formula  symmetry  method  photon energy at which the direct absorption coefficient reaches 10 μm⁻¹ [eV]  direct absorption coefficient at 589 nm [per μm]  ideal PCE at 0.5 μm absorber thickness (direct transitions only) [%]
Ba2AlSbO6  Fm-3m  r2SCAN shifted to the HSE06 gap  5.57  0.00  0.7
AgCeFr2Cl6  Fm-3m, No. 225  r2SCAN+U shifted to the HSE06 gap  6.13  0.00  0.0